{"formula": "YPt2Ni", "sg": "P4/mmm", "xc": "PET-OMat-S (machine-learned potential)", "remark": "without LO-TO splitting", "highest zone-center phonon [cm⁻¹]": 207}
{"formula": "rhombohedral AlSbSeZn", "sg": "R3m, No. 160", "xc": "PET-OMat-S (machine-learned potential)", "remark": "without LO-TO splitting", "highest zone-center phonon [cm⁻¹]": 338}
{"formula": "monoclinic MoSi4Ti3", "sg": "Pm, No. 6", "xc": "SevenNet-l3i5 (machine-learned potential)", "remark": "without LO-TO splitting", "highest zone-center phonon [cm⁻¹]": 450}
{"formula": "triclinic ordered Mg2Hf0.5Ti0.5O4", "sg": "P-1, No. 2", "xc": "MACE-MPA-0 (machine-learned potential)", "remark": "without LO-TO splitting", "highest zone-center phonon [cm⁻¹]": 703}